cobalt gallium selenide (CoGa2Se4) (I-42m, No. 121), -1.5% equibiaxial strain in (001) by HSE → volume per atom 24 Å³ per atom
Mg3Te2S (Cm, No. 8) by LDA → theoretical VBM–CBM gap 1.5 eV
Mg3Nd (Fm-3m) by SevenNet-0 (machine-learned potential) → heat of formation -0.1 eV per atom
barium tungsten fluoride (BaWF6) (R-3m, No. 166), keeping the BaPbF6 lattice by B3LYP (remark: doubtful: a missing or small moment may come from starting with too little spin, or none) → theoretical lowest direct bandgap 1.805 eV
ordered Mg0.75Zn0.25O (Pm-3m, No. 221), external pressure of 10 GPa by GGA-PBEsol → theoretical VBM–CBM gap 2.5 eV
calcium tin titanium oxide (CaSnTi2O6) (Amm2, No. 38) by HSE → theoretical lowest direct bandgap 2.829 eV
manganese silver gold sulfide (MnAg2AuS4) (I-42m, No. 121) by LDA (remark: doubtful: it includes the strain energy of another functional's geometry) → heat of formation -0.2 eV per atom
sodium copper iodide (Na4CuI5) (Immm, No. 71) by r²SCAN → lowest zone-centre optic mode frequency (negative when imaginary) -81.66 cm^-1
Bi4SOSe2Cl4 (Cm, No. 8), +3% [001] uniaxial strain by rVV10 → volume per atom 27 Å³ per atom
Mg2CoAl3 (P63/mmc) by r²SCAN → density of electronic states g(E) within roughly 0.4 eV on either side of the Fermi level 0.482 states/eV per atom
pyrochlore Lu2Ti2O7 (Fd-3m, No. 227), -0.5% [001] uniaxial strain by GGA-PBEsol → volume per atom 11 Å³ per atom
Ga3AlP4 (I-42m) by r²SCAN → volume per atom 20 Å³ per atom
Se (C2/m, No. 12), external pressure of 3 GPa by HSE06+D3(BJ) → theoretical VBM–CBM gap 0.0 eV [measured: Se (hexagonal tellurium structure) at ambient pressure: band gap = 1.8 eV (298 K)]
VCr3Se5S (P1, No. 1) by HISS → net spin moment 1.1 μ_B/atom
silver aluminum sulfide (AgAlS2) (P3m1, No. 156), -0.5% equibiaxial strain in (10-10) by r²SCAN (remark: without LO-TO splitting) → top zone-centre optical mode 447 cm^-1
RuRh4Ti5 (P4/mmm) by HSEsol → theoretical VBM–CBM gap 0.0 eV